DFT results

Task: estimate the transition-state theory on r2SCAN+rVV10 result for the reaction Si2H6(g) → Si2H5* + H* (dissociative adsorption) at two bonded surface atoms (bare Si and bare Si) on otherwise H-covered Si(110) (1.25 nm² cell) (remark: this method missed its lab check on barriers).
Answer: log10 of the rate coefficient in s⁻¹ for crossing the barrier out of the adsorbed state at 800 °C 10.8 and log10 of the rate coefficient in s⁻¹ for crossing the barrier out of the adsorbed state at 1000 °C 11.1

Task: estimate the transition-state theory on r2SCAN+rVV10 result for the reaction NH2* + aniline → NHPh* + NH3 (surface group's replacement) on β-Si3N4(10-10) with NH2 at 4.5 × 10¹⁴ cm⁻² and NH at 4.5 × 10¹⁴ cm⁻² (calculated in a cell of 1.32 square nanometers) (remark: not checked against measurements).
Answer: common logarithm of the rate coefficient in s⁻¹ for reaction from the adsorbed state at T = 100 °C -10.4, common logarithm of the rate coefficient in s⁻¹ for reaction from the adsorbed state at T = 200 °C -5.4, common logarithm of the rate coefficient in s⁻¹ for reaction from the adsorbed state at T = 300 °C -2.2 and common logarithm of the rate coefficient in s⁻¹ for reaction from the adsorbed state at T = 400 °C 0.1

Task: estimate the transition-state theory on r2SCAN+rVV10 result for the reaction O-H* + (O)2SiHCl* → (O)3SiH* + HCl (later ligand exchange; following O-H* + SiHCl3 → O-SiHCl2* + HCl and then O-H* + O-SiHCl2* → (O)2SiHCl* + HCl; the grafted Si is bonded to two O of the surface) on a-SiO2 surface, OH coverage 4.1 nm⁻² (cell cross-section 1.45 nm² parallel to the surface) (remark: this method missed its lab check on barriers; may be largely strain; one patch of a glass that a learned potential made).
Answer: lg(k/s⁻¹) at 100 °C -14.9, lg(k/s⁻¹) at 200 °C -9.1, lg(k/s⁻¹) at 300 °C -5.4 and lg(k/s⁻¹) at 400 °C -2.7

Q: What does transition-state theory on r2SCAN+rVV10 give for the reaction CH3* + H* → CH4(g) (recombinative desorption) at two neighbouring rebonded atoms at a step's foot (Si-CH3 and Ge-H) on stepped Si(001)-(2×1) (rebonded SB steps, otherwise clean) (cell cross-section 4.73 nm² parallel to the surface) (remark: this method missed its lab check on barriers; its electronic state is in doubt; the steps were kept buckled, though a level form with spins is lower in some methods)?
A: The lg(k/s⁻¹) at 400 °C is -5.4, the lg(k/s⁻¹) at 600 °C is -1.1, the lg(k/s⁻¹) at 800 °C is 1.6 and the lg(k/s⁻¹) at 1000 °C is 3.5.

Task: estimate the transition-state theory on HSE06-D3(BJ)//r2SCAN+rVV10 result for the reaction Ge2H6(g) → GeH3* + GeH3* (dissociative adsorption) at the two atoms of one dimer (bare Si and bare Si) on Si(001)-2×1 with H background coverage around the reaction site and one Sb atom just beneath that site (cell cross-section 2.36 nm² parallel to the surface) (remark: r2SCAN+rVV10 missed its lab check on barriers).
Answer: log10 of the rate coefficient in s⁻¹ for crossing the barrier out of the adsorbed state at 800 °C 9.6 and log10 of the rate coefficient in s⁻¹ for crossing the barrier out of the adsorbed state at 1000 °C 10.1

Task: estimate the transition-state theory on HSE06-D3(BJ)//r2SCAN+rVV10 result for the etch step *Hf + *OH + HI(g) → *Hf-I + H2O(g) (HI turning OH into H2O) on OH-covered m-HfO2(001) with 7.6 nm⁻² bridge-bonded OH (simulation cell with a 1.06 nm² cross-section parallel to the surface) (remark: not checked against measurements; a barrierless path may exist; the products lie above the transition state).
Answer: log10 of the unimolecular rate constant in s⁻¹ at 25 °C, adsorbed state to transition state 10.0, log10 of the unimolecular rate constant in s⁻¹ at 250 °C, adsorbed state to transition state 10.8 and log10 of the unimolecular rate constant in s⁻¹ at 600 °C, adsorbed state to transition state 11.2

Task: estimate the transition-state theory on ωB97M-V//r2SCAN+rVV10 result for the reaction Al(CH3)3(g) → Al(CH3)2* + CH3* (dissociative adsorption; Al(CH3)2 goes to the N atom and CH3 to the Ga atom) at two top atoms that surface each other across a trough (bare Ga and bare N) on GaN(10-10) surface without adsorbates (cell cross-section 1.32 nm² parallel to the surface) (remark: r2SCAN+rVV10 missed its lab check on barriers).
Answer: log10 of the rate coefficient in s⁻¹ for crossing the barrier out of the adsorbed state at 700 °C 11.2, log10 of the rate coefficient in s⁻¹ for crossing the barrier out of the adsorbed state at 900 °C 11.4 and log10 of the rate coefficient in s⁻¹ for crossing the barrier out of the adsorbed state at 1100 °C 11.5